Simulation summary

DFT-PBEsol gives YNiAl2 (Cmcm) (r2SCAN structure, axes a < c < b) a ballistic conductance per area (across the (111) plane) of 0.488 ×10¹⁵ S/m².